freestanding Hf0.5Zr0.5O2 membrane with (112) faces and 8 cation layers, derived from the tetragonal P42/nmc polymorph, planes indexed in a 3.6 × 3.6 × 5.2 Å lattice, alternating hafnium and zirconium planes, oxygen adatoms bound as peroxide at 3 per 37 Å² on each face by r²SCAN+rVV10 (remark: not checked against measurements) -> polar displacement of the cations relative to the anions in the film's middle (in-plane magnitude) 0.035 Å, polar displacement of the cations relative to the anions in the film's middle (out-of-plane magnitude) 0.002 Å
o-HfO2 (Pca21), O self-interstitial complexed with an O self-interstitial, charge +1, spin 1/2, about C1 symmetry, nucleus: O with 3 Hf at 2.04 to 2.18 Å, 2.44 Å from the atom with the most spin by r²SCAN on HSE06 geometries (remark: this charge is never the stable one; the electron may be partly the host's own; in a test radical the isotropic part was over 25% off the all-electron value) -> isotropic ¹⁷O hyperfine coupling a -9.83 MHz, axial ¹⁷O hyperfine coupling b (A∥ = a + 2b) -11.9 MHz
amorphous form of In2O3, In atom (bonded to 5 O; 3.90 Å from the defect) at interstitial H (charge -1; as a hydroxyl; nearest metals In at 2.7 Å, In at 2.8 Å, In at 2.9 Å, In at 3.2 Å and In at 3.7 Å) by HSE06 on r²SCAN geometries (remark: such values missed their lab check, which had only other elements; a learned potential made the glass; metals trap two of the electrons, and in HSE06 such forms are almost never as stable as charge +1) -> quadrupole coupling C_Q of ¹¹⁵In 245 MHz
W(110) with half a monolayer of O adsorbed at three-fold hollows in a (2×1) pattern, Cl atom (in Cl3Ti; bonded to Ti, and to 2 W of the surface) of the adsorbed product of the step TiCl4 → TiCl3* + Cl*, θ = 0.88 nm⁻² by r²SCAN ΔSCF on r²SCAN+rVV10 geometries (remark: its lab check passed, but had no case like this; the product may have lower forms) -> core-level Cl 2p3/2 binding energy (from the Fermi level, calibrated to one measured line) 198.85 eV